Relaxed structures from a DFT study of the aqueous cleavage of the Ti-N bond of Ti(NH2)3-NHTi(NH2)3 (a cluster model of a nitrogen-rich nitride of Ti) by H2O2 (keeping its O-O bond); 3 further explicit waters

They can include metastable forms and fragments. Learned potentials proposed many of the starting structures.

The reactants' complex (21 H, 7 N, 5 O and 2 Ti atoms, singlet), relaxed in B3LYP-D4 in a continuum of water:
35
pbc="F F F"
N -0.306 -1.11 2.574
Ti -1.556 -1.221 1.065
N -1.935 -1.232 -1.163
N -0.903 -3.263 0.582
N -1.208 0.843 0.646
Ti 0.806 1.132 -0.049
N 2.599 1.845 -1.177
N -0.2 1.526 -2.226
N 0.265 3.362 -0.012
O 1.95 -2.733 1.929
O 1.87 -2.802 0.458
O 0.963 -0.628 -0.617
O -3.072 -1.445 1.704
O 1.578 1.184 1.441
H 0.421 -0.389 2.57
H -0.6 -1.278 3.537
H -2.407 -2.069 -1.512
H -2.464 -0.429 -1.509
H -1.038 -3.872 1.393
H -1.357 -3.725 -0.209
H -1.896 1.229 -0.006
H -1.335 1.37 1.514
H 3.348 1.157 -1.065
H 2.968 2.729 -0.818
H 0.014 0.743 -2.848
H -0.697 3.532 -0.317
H 0.859 3.959 -0.593
H -1.22 1.598 -2.2
H 0.335 3.727 0.941
H 0.129 -3.226 0.399
H 1.369 -1.431 -0.136
H 1.127 -2.23 2.18
H 0.129 2.369 -2.702
H -1.004 -1.193 -1.589
H 2.468 1.969 -2.184

The products' complex (21 H, 7 N, 5 O and 2 Ti atoms, singlet), relaxed in B3LYP-D4 in a continuum of water:
35
pbc="F F F"
N 0.904 -0.144 3.268
Ti 0.986 0.084 0.967
N 2.754 -1.817 1.376
N 2.833 1.306 1.717
N -0.18 -1.453 0.697
Ti -1.616 0.305 -2.464
N -2.589 0.676 -0.487
N -0.83 2.291 -1.783
N -2.92 -1.504 -2.215
O -0.442 -1.102 -3.084
O 0.25 0.179 -2.997
O 1.871 0.239 -0.734
O -0.159 1.331 0.976
O -2.532 0.92 -3.729
H 0.001 -0.542 3.536
H 1.621 -0.763 3.652
H 2.716 -2.446 0.572
H 3.718 -1.48 1.434
H 2.561 2.173 2.186
H 3.442 0.801 2.365
H 0.144 -2.418 0.633
H 3.41 1.572 0.916
H -3.197 1.497 -0.524
H -0.38 2.169 -0.864
H -1.539 3.02 -1.679
H -2.613 -2.098 -1.44
H -1.198 -1.451 0.712
H -0.127 2.648 -2.432
H -2.876 -2.079 -3.059
H 0.989 0.747 3.762
H 1.297 0.213 -1.533
H -3.152 -0.079 -0.091
H -3.908 -1.291 -2.053
H 2.596 -2.393 2.205
H -1.838 0.891 0.193

An intermediate (21 H, 7 N, 5 O and 2 Ti atoms, singlet), relaxed in B3LYP-D4 in a continuum of water:
35
pbc="F F F"
N -0.352 0.27 -2.457
Ti 1.672 -0.62 -1.446
N 1.666 1.425 -0.545
N 2.512 0.49 -3.214
N 0.472 -1.085 0.25
Ti -1.427 -0.252 0.9
N -2.806 0.573 2.145
N 0.071 0.463 2.731
N -1.546 -2.097 2.199
O -1.092 1.59 0.201
O -1.441 2.626 1.16
O 1.21 -2.162 -2.467
O 3.194 -1.053 -0.891
O -2.34 -0.895 -0.364
H -0.432 0.044 -3.451
H -1.157 -0.156 -1.984
H 2.274 1.454 0.277
H 0.707 1.645 -0.226
H 2.755 -0.174 -3.954
H 3.376 0.983 -2.974
H 0.27 -2.074 0.075
H 1.885 1.179 -3.635
H -3.798 0.463 1.926
H 0.626 -0.276 3.168
H -0.425 0.937 3.489
H -2.517 -2.408 2.269
H 1.122 -1.099 1.039
H 0.738 1.142 2.361
H -1.008 -2.895 1.85
H -0.48 1.281 -2.378
H 0.355 -2.193 -2.919
H -2.113 2.09 1.706
H -1.228 -1.927 3.156
H 1.972 2.184 -1.158
H -2.715 0.527 3.162

An intermediate (21 H, 7 N, 5 O and 2 Ti atoms, singlet), relaxed in B3LYP-D4 in a continuum of water:
35
pbc="F F F"
N 0.857 -1.566 -1.795
Ti -1.053 -1.586 -0.165
N 0.479 -3.456 0.576
N -1.695 -3.332 -1.452
N 0.369 -0.311 0.905
Ti 0.967 1.596 0.242
N 1.096 2.193 2.426
N 0.878 3.822 0.023
N -1.368 1.997 0.64
O 0.658 1.44 -1.656
O -0.66 1.566 -2.229
O -1.869 -0.376 -1.146
O -2.116 -1.939 1.136
O 2.629 1.405 0.145
H 0.68 -2.001 -2.703
H 0.995 -0.564 -1.956
H 1.265 -3.138 1.147
H 0.883 -3.979 -0.204
H -1.069 -3.512 -2.24
H -2.622 -3.157 -1.849
H -0.055 -0.224 1.832
H -1.764 -4.205 -0.925
H 0.218 2.505 2.847
H 1.809 4.231 -0.092
H 0.432 4.318 0.799
H -1.668 1.912 1.613
H 1.219 -0.857 1.063
H 0.348 4.064 -0.818
H -1.747 2.881 0.294
H 1.742 -1.944 -1.454
H -1.166 0.753 -1.828
H 1.774 2.946 2.571
H -1.834 1.244 0.117
H -0.037 -4.13 1.146
H 1.425 1.405 2.99

An intermediate (21 H, 7 N, 5 O and 2 Ti atoms, singlet), relaxed in B3LYP-D4 in a continuum of water:
35
pbc="F F F"
N -0.643 -2.496 3.102
Ti -0.05 -0.68 1.878
N 1.917 -2.016 1.347
N -0.792 -2.054 0.275
N 0.797 0.576 0.434
Ti 0.444 0.781 -1.75
N -0.831 1.406 -3.529
N -1.686 1.004 -0.9
N 0.333 3.15 -1.216
O 2.384 1.015 -1.72
O 1.816 1.332 -3.026
O 1.012 -0.13 3.372
O -1.504 0.139 2.058
O 0.217 -0.883 -2.087
H -1.531 -2.91 2.808
H -0.758 -2.224 4.082
H 1.885 -2.995 1.64
H 2.741 -1.61 1.796
H -1.813 -2.085 0.234
H -0.474 -3.021 0.358
H 0.606 1.515 0.795
H -0.455 -1.695 -0.643
H -1.675 0.838 -3.638
H -1.726 0.837 0.112
H -2.111 1.918 -1.07
H -0.069 3.731 -1.955
H 1.814 0.489 0.495
H -2.307 0.315 -1.329
H -0.164 3.397 -0.357
H 0.048 -3.251 3.092
H 0.594 0.488 3.989
H -1.138 2.382 -3.51
H 1.296 3.471 -1.094
H 2.112 -2.025 0.342
H -0.289 1.291 -4.388

An intermediate (21 H, 7 N, 5 O and 2 Ti atoms, singlet), relaxed in B3LYP-D4 in a continuum of water:
35
pbc="F F F"
N 0.27 -1.095 3.715
Ti 0.084 -0.412 1.562
N -2.154 0.27 2.381
N 0.372 1.83 2.805
N -0.487 0.843 -0.097
Ti 0.326 0.69 -2.053
N -1.672 -0.243 -2.537
N 0.999 -0.084 -4.07
N 0.733 -1.615 -1.677
O 2.125 1.082 -1.528
O 2.998 0.124 -0.897
O -0.54 -1.909 0.984
O 1.811 -0.415 1.265
O -0.072 2.188 -2.702
H 0.822 -1.955 3.748
H -0.625 -1.31 4.161
H -2.877 -0.245 1.873
H -2.337 1.263 2.22
H 1.366 2.009 2.966
H -0.081 1.856 3.721
H -1.508 0.836 -0.156
H 0.015 2.635 2.287
H -1.723 -0.667 -3.467
H 1.121 0.681 -4.737
H 1.904 -0.555 -3.994
H 1.74 -1.758 -1.581
H -0.262 1.805 0.173
H 0.364 -0.756 -4.51
H 0.302 -1.892 -0.781
H 0.745 -0.422 4.321
H 2.515 -0.099 -0.002
H -1.929 -0.977 -1.872
H 0.402 -2.265 -2.393
H -2.327 0.104 3.375
H -2.418 0.457 -2.501

The products' complex (21 H, 7 N, 5 O and 2 Ti atoms, singlet), relaxed in B3LYP-D4 in a continuum of water:
35
pbc="F F F"
N -2.597 1.275 2.155
Ti -0.948 -0.24 1.033
N -0.327 -0.134 3.467
N 0.174 1.67 0.937
N -2.298 -1.827 1.865
Ti 1.71 0.421 -2.588
N -0.475 0.634 -2.94
N 3.383 -0.461 -1.365
N 0.937 -1.574 -2.014
O 1.801 0.907 -4.444
O 3.108 0.522 -3.902
O 0.407 -1.274 0.734
O -1.783 -0.06 -0.466
O 1.688 1.772 -1.564
H -2.161 1.963 2.773
H -3.115 1.804 1.449
H 0.3 -0.907 3.7
H 0.17 0.724 3.717
H -0.429 2.495 0.95
H 0.841 1.785 1.703
H -1.941 -2.259 2.72
H 0.72 1.713 0.056
H -2.403 -2.582 1.182
H 3.79 -1.317 -1.751
H 3.092 -0.675 -0.408
H 1.622 -2.323 -2.142
H -3.243 -1.495 2.075
H 4.144 0.219 -1.294
H 0.092 -1.87 -2.505
H -3.297 0.787 2.719
H -0.7 1.596 -3.201
H -1.008 0.41 -2.076
H 0.707 -1.538 -0.99
H -1.123 -0.2 4.105
H -0.837 0.037 -3.688

A reactant or product on its own (7 H, 3 N, 2 O and 1 Ti atoms, singlet), relaxed in B3LYP-D4 in a continuum of water:
13
pbc="F F F"
N 1.279 -0.889 -1.266
Ti 0.101 -0.154 0.031
N -1.638 -0.286 -0.733
N 0.603 1.66 0.202
O 0.52 -1.133 1.624
O -0.793 -0.636 2.042
H 2.072 -0.425 -1.71
H 1.232 -1.862 -1.576
H -1.848 -0.359 -1.729
H -2.492 -0.396 -0.185
H 0.1 2.489 -0.114
H 1.443 1.936 0.716
H -0.58 0.056 2.698
